Simulation summary

Calculations on Sc5Zr4Ag [P4/mmm] with r2SCAN yield a net magnetization of 0.0 μB per atom.
Calculations on MoCoP [P21/m] with r2SCAN yield a net magnetization of 0.0 μB per atom.